First-principles data

compound	system	method	remark	transition level above valence band (-2/-3) [eV]	pressure coefficient of the transition level's height above the valence band (-2/-3) [meV/GPa]	pressure coefficient of the transition level's depth below the conduction band (-2/-3) [meV/GPa]
monoclinic HfO$_{2}$	In-for-Hf substitution adjacent to a Ti-for-Hf substitution (In$_{Hf}$–Ti$_{Hf}$), minimum-energy configuration at every charge state	DD-r2SCAN	the pair may not be bound; its two charges lie on unlike sites or axes; not checked against measurements	5.92	41	-33